Experimentally, unstrained MnAl (τ, P4/mmm) has an ordered moment of 1.94 μB (for Mn).
Task: estimate the DFT (PBEsol) result for tetragonal MnAl (space group P4/mmm) (ε_[001] = -2.25%, uniaxial).
Answer: density of states within about 0.2 eV of the Fermi level 0.544 states/eV per atom, mean Fermi velocity 4.543 10⁵ m/s, spin polarisation near the Fermi level -41.73 %, largest spin moment on one atom 2.234 μB, energy relative to the unstrained cell 1.443 meV/atom and uniaxial stress, positive in tension -1.587 GPa

Task: estimate the vdW-DF3-opt1 result for Ni2S3 (space group R-3).
Answer: density of states within about 0.2 eV of the Fermi level 0.636 states/eV per atom

Q: What does r2SCAN+rVV10 give for orthorhombic Ti2CuAl (space group Pmmm) (under 16 GPa pressure)?
A: The density of states within about 0.2 eV of the Fermi level is 0.711 states/eV per atom.

Task: estimate the r2SCAN meta-GGA result for tetragonal Ca2MgHgAs4 (space group I-4m2).
Answer: density of states within about 0.2 eV of the Fermi level 0.164 states/eV per atom

Task: estimate the DFT-LDA result for tetragonal Au2In4Bi (space group I4mm).
Answer: density of states within about 0.2 eV of the Fermi level 0.393 states/eV per atom

Task: estimate the DFT-LDA result for NiAu (space group R-3m) (on the lattice of PdAu).
Answer: density of states within about 0.2 eV of the Fermi level 1.465 states/eV per atom, mean Fermi velocity 2.610 10⁵ m/s, spin polarisation near the Fermi level -70.09 % and largest spin moment on one atom 0.495 μB

Task: estimate the SG4 result for tetragonal Pd5CuSn4 (space group P4/mmm).
Answer: density of states within about 0.2 eV of the Fermi level 0.434 states/eV per atom

Q: What does LAK give for tetragonal Lu2BiO2 (space group I4/mmm)?
A: The density of states within about 0.2 eV of the Fermi level is 0.106 states/eV per atom.

Task: estimate the DFT-LDA result for Mn2RuGaN (space group P4/mmm).
Answer: density of states within about 0.2 eV of the Fermi level 0.932 states/eV per atom, spin polarisation near the Fermi level -9.91 % and largest spin moment on one atom 1.615 μB

Q: What does HSEsol give for rhombohedral Cu3AuSn6 (space group R-3m)?
A: The density of states within about 0.2 eV of the Fermi level is 0.350 states/eV per atom.

Task: estimate the DFT-LDA result for Heusler Co2FeSi (sheared by +3.6% between the [001] and [110] axes) (remark: doubtful: the average over energy may be far from the value at the Fermi level itself, and can even change the other way).
Answer: density of states within about 0.2 eV of the Fermi level 1.376 states/eV per atom

Task: estimate the DFT (PBEsol) result for tetragonal Y2FeAu (space group P4/mmm) (+1.5% biaxial strain parallel to (001), zero out-of-plane strain).
Answer: density of states within about 0.2 eV of the Fermi level 1.117 states/eV per atom, mean Fermi velocity 3.178 10⁵ m/s, spin polarisation near the Fermi level -38.35 %, largest spin moment on one atom 1.805 μB, orbital moment of the most magnetic element 0.063 μB and mean in-plane stress, positive in tension 2.090 GPa